Simulation summary

| Compound | System | Theory | Remark | Result |
|---|---|---|---|---|
| H-covered Ge(110) surface, apart from the reacting sites | reaction Si2Cl6(g) → Si2Cl5* + Cl* (dissociative adsorption) at two bonded surface atoms (bare Ge and bare Ge), 1.36 nm² cell | r2SCAN+rVV10 | - | zero-point correction to the activation barrier (from the adsorbed state) 0.00 eV; zero-point correction to the transition-state energy (relative to the separated reactants) 0.01 eV; zero-point correction to the adsorption energy before reaction 0.01 eV; zero-point correction to the reaction energy (from the separated reactants to the product) 0.03 eV |
| β-Si$_3$N$_4$(0001) surface with 6.0 NH$_2$/nm² and 6.0 NH/nm² | reaction N-Si(SiCl3)Cl2* + NH2 → N-Si(SiCl3)Cl(NH2)* + Cl (ligand's substitution by a radical; following N-H* + Si2Cl6 → N-Si(SiCl3)Cl2* + HCl; the grafted Si is bonded to one NH of the surface; SiCl3 = trichlorosilyl), 1.50 nm² cell | HSE06-D3(BJ)//r2SCAN+rVV10 with a CCSD(T) cluster correction | not checked against measurements; a barrierless path may exist | activation barrier (from the start of the path) 0.53 eV; transition-state energy (relative to the separated reactants) 0.32 eV |
| adsorbate-free InP(110) | neutral Te atom on P's site, 1.47 nm² cell | rev-vdW-DF2//r2SCAN+rVV10 | r2SCAN+rVV10 missed its lab check; may include the trapping of the dopant's carrier | segregation energy from the sixth atomic layer to the top atomic layer (negative if favourable) -1.19 eV; segregation energy from the sixth atomic layer to the second atomic layer (negative if favourable) -0.45 eV; segregation energy from the sixth atomic layer to the third atomic layer (negative if favourable) -0.34 eV; segregation energy from the sixth atomic layer to the fourth atomic layer (negative if favourable) -0.13 eV |
| an As vacancy near the interface of pseudomorphic In0.5Al0.5As on In0.5Ga0.5As(001) | 9.5 Å into the In0.5Ga0.5As from interface 2, at a site bonded to 2 Ga + 2 In | HSE06 | one site in one model; this method missed its lab check | effective correlation energy U (charge +2) -0.58 eV; effective correlation energy U (charge +1) 1.35 eV |
| O vacancy near the amorphous-Al$_2$O$_3$/bixbyite-In$_2$O$_3$(001) interface | 7.2 Å into the bixbyite In2O3 from interface 2, at a site bonded to 4 In | r²SCAN | one site in one model; one charge is only metastable; the same calculation in HSE06 missed its lab check | transition level above valence band of bixbyite In2O3 (+2/+1) 1.93 eV; transition level above valence band of bixbyite In2O3 (+1/0) 2.07 eV |
| 2H-MoTe$_2$ | Ir substituting for Mo | DD-RSH-CAM | a further charge may be stable | lowest stable charge -1 e |
| anatase (TiO$_2$) | Y–Y defect pair (Y$_\text{Ti}$–Y$_\text{Ti}$), charge -1, spin 1/2, about C1 symmetry, nucleus: O with 3 Ti at 1.91 to 2.01 Å, 2.59 Å from the atom with the most spin | HSE06 | - | net p spin on the atom (in its PAW sphere) 0.043 electrons |
| Si0.5Ge0.5(100)-(2×1), with one H on each dimer atom, after adsorbing 6.5 O per nm² | 1.23 nm² cell | rev-vdW-DF2//r2SCAN+rVV10 | a rebuilt layer, which a real surface needn't reach; one random arrangement of the alloy; r2SCAN+rVV10 missed its lab check on level shifts | shift of the vacuum level from the unmodified surface (against the potential deep in the slab) 0.14 eV |
| dissociation of adsorbed N$_2$H$_4$ into 2 adsorbed NH$_2$ on Ir(111) with 7.8 preadsorbed CO per nm² | 1.03 nm² cell | r2SCAN+rVV10//rev-vdW-DF2 | not checked against measurements; the layer rearranges into a higher form than its reference, and a lower one may exist | reaction energy (each species adsorbed separately) -0.85 eV |
| AlH(N(CH$_3$)$_2$)2* on Al-terminated NiAl(100) | - | rev-vdW-DF2 | - | shortest bond from adsorbate Al to surface Al 2.54 Å; shortest bond from adsorbate N to surface Al 2.01 Å; longest Al-N bond length within the adsorbate 2.02 Å; longest C-N bond length within the adsorbate 1.49 Å; Al-H bond length within the adsorbate 1.61 Å |
| amorphous indium-gallium oxide (3:1 In:Ga) | O atom (bonded to 2 In and 1 Ga; 3.70 Å from the defect) at interstitial H (charge -1; as a hydroxyl; nearest metals Ga at 2.3 Å, In at 2.7 Å, In at 2.8 Å, In at 2.9 Å and In at 3.1 Å) | r²SCAN | such values missed their lab check; a learned potential made the glass; metals trap two of the electrons, and in HSE06 such forms are almost never as stable as charge +1; includes a lasting rearrangement of the glass | quadrupole coupling C_Q of ¹⁷O 5.54 MHz; field-gradient asymmetry η 0.36 |
| GaP (space group F-43m) doped with Sn to 1.5×10²¹ cm⁻³ (6.25% substitution of Ga) | periodic array of neutral dopants, at the undoped r2SCAN lattice, no spin-orbit coupling | LAK on r2SCAN geometries | the same calculation in HSE06 missed its lab check; the sampled k-points may miss some valleys | optical effective mass (undoped host with as many electrons in jellium) 0.431 m_e; unscreened plasma energy (undoped host with as many electrons in jellium) 2.22 eV |
| 4H-SiC | Be substituting for C, 4H polytype, charge +3, spin 1/2, on the quasi-cubic site of C, about C1 symmetry, nucleus: Si with 3 C at 1.85 to 1.88 Å, with the most spin | r2SCAN on HSE06 geometries | the isotropic part lacks core polarization | isotropic ²⁹Si hyperfine coupling a -173 MHz; axial ²⁹Si hyperfine coupling b (A∥ = a + 2b) -27.5 MHz |
| non-crystalline HfSiO$_4$ | reaction Hf-O + CH3OH → Hf-OCH3 + H-O of one molecule with one Hf-O bond, at one 2.11 Å bond picked as typical, with the attacked Hf bonded to 6 O, and the leaving O to 1 Si and 2 Hf at angles of 92° and 135° to the bond | transition-state theory on r2SCAN+rVV10 | not checked against measurements; a learned potential made the glass; other bonds change too; the attacked bond doesn't fully break; no tunnelling or back reaction | log10 of the prefactor in s⁻¹ (including the zero-point term, 25 °C) 14.1; log10 of the prefactor in s⁻¹ (including the zero-point term, 400 °C) 13.7; log10 of the prefactor in s⁻¹ (including the zero-point term, 900 °C) 13.6 |
| amorphous indium-gallium oxide (1:1 In:Ga) | O atom (bonded to 3 In and 1 Ga; 2.53 Å from the defect) at an O vacancy (charge +2; the missing O was bonded to 3 In and 1 Ga; nearest metals In at 2.0 Å, In at 2.1 Å, Ga at 2.3 Å, In at 2.5 Å and Ga at 3.3 Å) | LAK on r2SCAN geometries | such values missed their lab check; a learned potential made the glass | quadrupole coupling C_Q of ¹⁷O -2.48 MHz |
| OH⁻ attack on a Ge(SiH$_3$)(OH)$_2$-SiH$_3$ cluster representing SiGe with Ge–Si bond rupture in aqueous medium | 1 further explicit water, etchant at 1 mol/L, associative path | PBE0-D3(BJ)/SMD//B3LYP-D4 | this method missed its lab check; with so few waters the barrier may be far off; ωB97M-V's barriers for Ge and SiGe are far above those from measured etch rates | Gibbs energy barrier at 25 °C (largest rise from the reactants or any minimum reached first) 65.0 kJ/mol; log10 of the Eyring rate per bond in s⁻¹ (25 °C, 1 mol/L of etchant) 1.4 |